Computed values

r2SCAN run on SiC in F-43m, Sc on Si's site at the Si core of the Lomer edge dislocation, Burgers vector 1/2⟨110⟩, line along ⟨110⟩, glide plane (001), core structure: 5/7 ring, one defect per 12.3 Å of line (remark: this method missed its lab check in Si; the crystal between the cell's cores is strongly sheared) finished: defect–dislocation binding energy at EF = EV + 0.34 eV, positive for attraction = 2.20 eV, defect–dislocation binding energy at EF = EV + 1.66 eV, positive for attraction = 2.20 eV
r2SCAN run on amorphous In-Zn mixed oxide with a molar In-to-Zn ratio of 1:2, O atom (bonded to 2 In and 2 Zn; 3.43 Å from the defect) at an O vacancy holding two H (charge 0; as two H on metals; the missing O was bonded to 2 In and 1 Zn; nearest metals Zn at 1.8 Å, In at 1.9 Å, In at 2.4 Å, In at 3.1 Å and Zn at 3.6 Å) (remark: such values missed their lab check; a learned potential made the glass) finished: NQCC C_Q for ¹⁷O = 1.60 MHz, ηQ = 0.63
r2SCAN with semicore states run on Ga2O3 in the amorphous phase, O atom (bonded to 3 Ga at 1.85 to 1.99 Å), defect-free, quenched sample 7 (remark: such values missed their lab check; a learned potential made the glass) finished: NQCC C_Q for ¹⁷O = 5.07 MHz
RPBE//rev-vdW-DF2 run on reaction Al(N(CH3)2)3I* → Al(N(CH3)2)2I* + N(CH3)2* on Al/Cu-terminated η2-CuAl(001) (axes b < c < a) (remark: DFT didn't follow the whole path) finished: activation energy from the adsorbed reactant = 0.67 eV
ωB97M-V/SMD//B3LYP-D4 run on Si–Si bond rupture in aqueous medium with NH3 as the etching species (silicon represented by the cluster Si(SiH3)2(OH)–SiH3), 3 further explicit waters, etchant at 1 mol/L, associative path (remark: this method missed its lab check) finished: electronic energy of the pre-reaction complex with respect to the separated reactants = -40.2 kJ mol⁻¹, electronic energy change from the separated reactants to the first intermediate (adduct) = -8.6 kJ mol⁻¹, relative electronic energy of the second intermediate (bond cleaved, new group at the center, separated reactants set to zero) = 43.5 kJ mol⁻¹, electronic energy change from the separated reactants to transition state 3 (hydrogen transfer) = 53.7 kJ mol⁻¹, electronic energy of the post-reaction complex with respect to the separated reactants = -98.0 kJ mol⁻¹
RPBE//r2SCAN+rVV10 run on (10-10) surface of fluorinated wurtzite-type ZnO, 11.9 F atoms/nm², ligand transfer F* + Ga(CH3)3 → CH3* + GaF(CH3)2, which hands CH3 to a top Zn atom (originally bonded to 4 F and 1 O), 1.34 nm² cell (remark: not checked against measurements; the surface is metastable, as it has a lower form) finished: energy of the deepest minimum found relative to the separated reactants = 0.13 eV, ΔE (most strongly bound state found → separated products) = 0.21 eV
ωB97M-V/SMD//B3LYP-D4 with no outer waters run on the aqueous conversion of [TiO(C6H5O3)(OH)3]²⁻ (distorted octahedral, singlet, ligand bound by 1 carbonyl O and 1 phenolic O) to [TiO(C6H5O3)(OH)3]²⁻ (trigonal bipyramidal, singlet, ligand bound by 1 phenolic O), ligand, in any protonation state: maltolate (remark: not checked against measurements) finished: standard Gibbs energy change (ΔG°, 25 °C) = 12.5 kJ mol⁻¹
r2SCAN+rVV10 run on low-cristobalite SiO2(101) with 4.9 single silanol groups per square nanometre, reaction O-Ta(NMe2)4* + OH → O-Ta(NMe2)3(OH)* + NMe2 (ligand's substitution by a radical; following O-H* + Ta(NMe2)5 → O-Ta(NMe2)4* + HNMe2; the grafted Ta is bonded to one O of the surface), 1.63 nm² cell (remark: the saddle may be that of another motion) finished: transition-state interatomic distance of the Ta–O bond made in the reaction = 2.00 Å, TS bond length of the Ta–N bond that is cleaved = 3.25 Å, lower bound on the imaginary mode frequency at the first-order saddle point = 48 1/cm
HSE06 on r2SCAN geometries run on non-crystalline In–Ga–Zn oxide with [In]:[Ga]:[Zn] = 3:2:1, O atom (bonded to 3 In and 1 Zn; 2.95 Å from the defect) at an O vacancy (charge +2; the missing O was bonded to 1 In and 2 Ga; nearest metals Ga at 1.7 Å, In at 2.4 Å, Ga at 2.9 Å, Ga at 3.0 Å and In at 3.4 Å) (remark: such values missed their lab check; a learned potential made the glass; includes a lasting rearrangement of the glass) finished: NQCC C_Q for ¹⁷O = -2.08 MHz
r2SCAN ΔSCF on r2SCAN+rVV10 geometries run on H-covered Ru(0001) (θ = 1 ML, fcc sites), N atom (bonded to 2 H and C, and to Ru of the surface; donating an H bond to O) of intact adsorbed (3-aminopropyl)triethoxysilane, coverage 0.63 per nm² (remark: its lab check passed, but had no case like this; at best metastable, as a reacted form is lower) finished: N 1s core-level binding energy relative to EF (calibrated against one experimental peak) = 399.10 eV
r2SCAN+rVV10 run on TiO2-terminated tetragonal SrTiO3(001), initially bare, with 5.0 O per nm² each replaced by 2 Br, reaction O(surface) + Br2(g) → 2 Br(surface) + 1/2 O2(g), 1.21 nm² cell (remark: not checked against measurements; a rebuilt layer, which a real surface needn't reach) finished: cumulative average reaction energy up to this coverage, starting from zero = -0.04 eV
PBEsol on r2SCAN geometries run on bare TiN(100) slab, one impact of a neutral 25 eV Ar atom, incident along the normal, on a line that passes 1.08 Å from N at the top and 1.12 Å from Ti 0.2 Å below the top, slab at 0 K, at the moment of the greatest force on the projectile (remark: not checked against measurements; one trajectory, not a mean) finished: potential energy referenced to the undisturbed surface and a distant projectile = 12.86 eV